Computed values

When Hf incorporated on the Ti sublattice (HfTi) in Ti<sub>2</sub>SiAs<sub>3</sub> in P-4m2, no. 115 (1 of 8 replaced) is calculated with r²SCAN, the energy of substitution is -0.21 eV.

When Ti incorporated on the Mn sublattice (Ti<sub>Mn</sub>) (next to 6 Mn and 8 V) in V<sub>2</sub>Mn<sub>3</sub>Al in P4/mmm, no. 123 (1 of 12 replaced) is calculated with PBEsol, the energy of substitution is 0.69 eV.

We ran HSE06 on Sn incorporated on the Al sublattice (SnAl) (9-fold site) in PdAl<sub>5</sub> in I4/mcm, no. 140 (1 of 40 replaced) and found that its energy of substitution is 0.45 eV.

When Mo incorporated on the Hf sublattice (MoHf) (12-fold site) in Hf<sub>5</sub>Te<sub>4</sub> in I4/m, no. 87 (1 of 15 replaced) is calculated with vdW-DF3-opt2 (remark: doubtful: it includes the strain energy of another functional's geometry), the energy of substitution is 0.54 eV.

When substitutional Mn on the Ir site (Mn_Ir) in Al6Cu2CoIr in P3m1 (1 out of 4) is calculated with r²SCAN, the energy of substitution is 3.11 eV.

When Pd incorporated on the Ni sublattice (PdNi) in HNiOF in R3m, no. 160 (1 of 7 replaced) is calculated with PBEsol (remark: doubtful: the run may have ended in a false, metastable or unconverged electronic or spin state), the energy of substitution is 1.91 eV.

We ran PBEsol on Pt substituting for Co (next to 7 Si) in Ru3Co5Si8 in R3 (1 in 10) and found that its energy of substitution is 0.30 eV.

We ran MACE-MPA-0 (machine-learned potential) on Zn incorporated on the Ga sublattice (ZnGa) (site 3 of 3) in ordered Ga<sub>0.75</sub>Al<sub>0.25</sub>As in P2<sub>1</sub>, no. 4 (1 of 12 replaced) and found that its energy of substitution is 0.39 eV.

When Hg incorporated on the Zn sublattice (HgZn) (next to 1 Pd and 9 Zn) in LaPdZn<sub>11</sub> in P-1, no. 2 (1 of 22 replaced) is calculated with r²SCAN, the energy of substitution is 0.38 eV.

When C substituting for N (next to 3 Mo and 3 W) in WMo2CrN4 in P-6m2 (1 in 16) is calculated with r²SCAN, the energy of substitution is 0.41 eV.

We ran MACE-MPA-0 (machine-learned potential) on O incorporated on the N sublattice (ON) (site 1 of 2) in In<sub>4</sub>N<sub>2</sub>PAs in P1, no. 1 (1 of 8 replaced) and found that its energy of substitution is -2.84 eV.

We ran HSE06 on W incorporated on the Ta sublattice (WTa) (site 1 of 2) in Ta<sub>4</sub>SnC<sub>2</sub>As in P-6m2, no. 187 (1 of 16 replaced) and found that its energy of substitution is 1.76 eV.

We ran PBEsol on As incorporated on the P sublattice (AsP) in Y<sub>4</sub>PSe<sub>2</sub>S in P2/m, no. 10 (1 of 4 replaced) and found that its energy of substitution is 0.43 eV.

We ran HSE06 on Sn incorporated on the In sublattice (SnIn) (site 3 of 3) in ordered In<sub>0.75</sub>Ga<sub>0.25</sub>As in P-4m2, no. 115 (1 of 12 replaced) (remark: doubtful) and found that its energy of substitution is 1.23 eV.

We ran HSE06 on Ga substituting for Si (site 2 of 3) in Sn3Si5Ge8 in I-4 (1 in 10) (remark: doubtful: it includes the strain energy of another functional's geometry) and found that its energy of substitution is 0.26 eV.

When Ga incorporated on the B sublattice (GaB) (next to 3 As and 1 P) in In<sub>3</sub>B<sub>3</sub>P<sub>5</sub>As in P3m1, no. 156 (1 of 9 replaced) is calculated with r2SCAN+SOC, the energy of substitution is -1.40 eV.

When Hf incorporated on the Zr sublattice (HfZr) in Sc<sub>2</sub>ZrAl<sub>6</sub> in P6/mmm, no. 191 (1 of 6 replaced) is calculated with HSE06, the energy of substitution is 0.35 eV.

We ran PET-MAD-S 1.6 (machine-learned potential) on In incorporated on the Sb sublattice (InSb) (next to 1 Au, 2 Pd and 1 Sb) in Pd<sub>3</sub>AuSb<sub>8</sub> in R-3, no. 148 (1 of 16 replaced) and found that its energy of substitution is -0.02 eV.

We ran SevenNet-l3i5 (machine-learned potential) on Sb incorporated on the S sublattice (SbS) (site 3 of 6) in Hg<sub>2</sub>Zn<sub>2</sub>S<sub>3</sub>Te in Pm, no. 6 (1 of 12 replaced) and found that its energy of substitution is 0.94 eV.

When Na incorporated on the Rb sublattice (NaRb) in RbH<sub>2</sub>SeI in Pmma, no. 51 (1 of 8 replaced) is calculated with PBEsol (remark: doubtful: it relaxed to a cell whose proportions differ from the given one's by over 8%), the energy of substitution is 0.70 eV.

When Ti substituting for Ca in CaMgY2Au4 in R-3m (1 in 4) is calculated with rev-vdW-DF2 (remark: doubtful: it includes the strain energy of another functional's geometry), the energy of substitution is 1.08 eV.

We ran PBEsol on As incorporated on the Bi sublattice (AsBi) in Cs<sub>2</sub>LiBi in Cmcm, no. 63 (1 of 8 replaced) and found that its energy of substitution is 0.07 eV.

We ran GAM on Sn incorporated on the Bi sublattice (SnBi) (site 2 of 4) in La<sub>4</sub>Ni<sub>3</sub>Bi<sub>8</sub> in P-4m2, no. 115 (1 of 16 replaced) (remark: doubtful: it includes the strain energy of another functional's geometry) and found that its energy of substitution is 0.24 eV.

When P incorporated on the Sn sublattice (PSn) in kesterite Cu<sub>2</sub>ZnSnSe<sub>4</sub> (1 of 4 replaced) is calculated with OFR2 (remark: doubtful: it includes the strain energy of another functional's geometry), the energy of substitution is 1.71 eV.